We ran ωB97M-V//ωB97X-D3(BJ) on the gas-phase dissociation MoCl5(NHMe2) → MoCl5 + HNMe2 (remark: not checked against measurements) and found that its ΔE_diss(0 K) is 1.18 eV.

When the gas-phase dissociation Hf(NMe2) → Hf + NMe2 is calculated with PBE0-D3(BJ)//ωB97X-D3(BJ) (remark: not checked against measurements; an atom's spin-orbit lowering may be too small), the ΔE_diss(0 K) is 3.88 eV.

When the gas-phase dissociation TaEtCl2 → TaEtCl + Cl is calculated with B2GP-PLYP-D3(BJ)//ωB97X-D3(BJ) (remark: not checked against measurements; a ground state's spin is unsure), the ΔE_diss(0 K) is 4.76 eV.

When the dissociation of gaseous InCl₃(NH₃) into InCl₃ and NH₃ is calculated with B2GP-PLYP-D3(BJ)//ωB97X-D3(BJ) (remark: not checked against measurements), the ΔE_diss(0 K) is 1.25 eV.

We ran r2SCAN-D4//ωB97X-D3(BJ) on the gas-phase dissociation AlCl3(PMe3) → AlCl3 + PMe3 (remark: not checked against measurements) and found that its ΔE_diss(0 K) is 1.63 eV.

When the gas-phase dissociation SnCl2(NHMe2) → SnCl2 + HNMe2 is calculated with PBE0-D3(BJ)//ωB97X-D3(BJ) (remark: not checked against measurements), the ΔE_diss(0 K) is 1.16 eV.

We ran PBE0-D3(BJ)//ωB97X-D3(BJ) on the dissociation of CHF₂O into HCOF and F in the gas phase (parent molecule: difluoromethoxy radical) (remark: not checked against measurements) and found that its ΔE_diss(0 K) is 1.25 eV.

When the gas-phase dissociation Mg(NEtMe)(OH) → Mg(OH) + NEtMe is calculated with CCSD(T)//ωB97X-D3(BJ) (remark: not checked against measurements), the ΔE_diss(0 K) is 3.01 eV.

When the gas-phase dissociation Pt(MeCp)Me2 → Pt(MeCp)Me + CH3 is calculated with r2SCAN-D4//ωB97X-D3(BJ) (remark: not checked against measurements; a ground state's spin is unsure), the ΔE_diss(0 K) is 2.46 eV.

We ran ωB97M-V//ωB97X-D3(BJ) on the dissociation of gaseous Mo(NH₂)₂ into Mo(NH₂) and NH₂ (remark: not checked against measurements; a structure keeps a stray imaginary mode) and found that its ΔE_diss(0 K) is 3.60 eV.

When the gas-phase dissociation Si(allyl)Cl3 → Si(allyl)Cl2 + Cl is calculated with B2GP-PLYP-D3(BJ)//ωB97X-D3(BJ) (remark: not checked against measurements), the ΔE_diss(0 K) is 4.71 eV.

We ran B2GP-PLYP-D3(BJ)//ωB97X-D3(BJ) on the dissociation of TiCl₃(O₂CH) into TiCl₂(O₂CH) and Cl in the gas phase (remark: not checked against measurements) and found that its ΔE_diss(0 K) is 3.38 eV.

We ran PBE0-D3(BJ)//ωB97X-D3(BJ) on the gas-phase dissociation MeOH → OCH3 + H (parent molecule: methanol) (remark: not checked against measurements) and found that its ΔE_diss(0 K) is 4.19 eV.

When the dissociation of ZnCl₂(NH₃) into ZnCl(NH₃) and Cl in the gas phase is calculated with CCSD(T)//ωB97X-D3(BJ) (remark: not checked against measurements), the ΔE_diss(0 K) is 4.71 eV.

We ran PBE0-D3(BJ)//ωB97X-D3(BJ) on the gas-phase dissociation Hf(NEtMe)2 → Hf(NEtMe) + NEtMe (remark: not checked against measurements) and found that its ΔE_diss(0 K) is 3.68 eV.

We ran ωB97M-V//ωB97X-D3(BJ) on the gas-phase dissociation ScCl2(OMe) → ScCl2 + OCH3 (remark: not checked against measurements; unsure, as CCSD(T) disagrees) and found that its ΔE_diss(0 K) is 4.97 eV.

We ran CCSD(T)//ωB97X-D3(BJ) on the gas-phase dissociation AlMe(OMe)2 → Al(OMe)2 + CH3 (remark: not checked against measurements) and found that its ΔE_diss(0 K) is 3.60 eV.

We ran PBE0-D3(BJ)//ωB97X-D3(BJ) on the gas-phase dissociation SiF3(StBu) → SiF3 + StBu (remark: not checked against measurements) and found that its ΔE_diss(0 K) is 3.95 eV.

When the Cd–F bond in gas-phase CdF is calculated with ωB97M-V//ωB97X-D3(BJ) (remark: not checked against measurements), the ΔE_diss(0 K) is 2.59 eV.

We ran PBE0-D3(BJ)//ωB97X-D3(BJ) on the gas-phase dissociation SnMe2(NH2) → SnMe(NH2) + CH3 (remark: not checked against measurements) and found that its ΔE_diss(0 K) is 1.27 eV.

When the dissociation of ZnCl(OH) into Zn(OH) and Cl in the gas phase is calculated with CCSD(T)//ωB97X-D3(BJ) (remark: not checked against measurements), the ΔE_diss(0 K) is 4.56 eV.

When the dissociation of gaseous Cu(OH)₂ into Cu(OH) and OH is calculated with PBE0-D3(BJ)//ωB97X-D3(BJ) (remark: not checked against measurements; the double hybrid and the other functionals disagree), the ΔE_diss(0 K) is 3.06 eV.

We ran B2GP-PLYP-D3(BJ)//ωB97X-D3(BJ) on the gas-phase dissociation SiF3(OCH2CF3) → SiF2(OCH2CF3) + F (remark: not checked against measurements) and found that its ΔE_diss(0 K) is 6.94 eV.

When the dissociation of TaF₂Cl₃ into TaFCl₃ and F in the gas phase is calculated with PBE0-D3(BJ)//ωB97X-D3(BJ) (remark: not checked against measurements), the ΔE_diss(0 K) is 5.45 eV.

We ran B2GP-PLYP-D3(BJ)//ωB97X-D3(BJ) on the gas-phase dissociation n-C3F7OCF=CF2 → CF2OCFCF2 + C2F5 (parent molecule: perfluoro(propyl vinyl ether)) (remark: not checked against measurements) and found that its ΔE_diss(0 K) is 3.75 eV.

When the dissociation of CF₃CN into CF₂CN and F in the gas phase (parent molecule: trifluoroacetonitrile) is calculated with PBE0-D3(BJ)//ωB97X-D3(BJ) (remark: not checked against measurements), the ΔE_diss(0 K) is 4.79 eV.

When the dissociation of GaCl₂(PH₃) into GaCl(PH₃) and Cl in the gas phase is calculated with r2SCAN-D4//ωB97X-D3(BJ) (remark: not checked against measurements), the ΔE_diss(0 K) is 2.60 eV.

When the gas-phase dissociation InBr3(NHMe2) → InBr2(NHMe2) + Br is calculated with B2GP-PLYP-D3(BJ)//ωB97X-D3(BJ) (remark: not checked against measurements), the ΔE_diss(0 K) is 3.54 eV.

When the gas-phase dissociation B(CF3)Cl2 → B(CF3)Cl + Cl is calculated with r2SCAN-D4//ωB97X-D3(BJ) (remark: not checked against measurements), the ΔE_diss(0 K) is 5.12 eV.

We ran ωB97M-V//ωB97X-D3(BJ) on the gas-phase dissociation LaEtCl2 → LaEtCl + Cl (remark: not checked against measurements) and found that its ΔE_diss(0 K) is 5.47 eV.

When the dissociation of gaseous Ta(NH₂)₄ into Ta(NH₂)₃ and NH₂ is calculated with PBE0-D3(BJ)//ωB97X-D3(BJ) (remark: not checked against measurements), the ΔE_diss(0 K) is 4.00 eV.

We ran ωB97M-V//ωB97X-D3(BJ) on the gas-phase dissociation BH2(OMe) → BH(OMe) + H (remark: not checked against measurements) and found that its ΔE_diss(0 K) is 4.47 eV.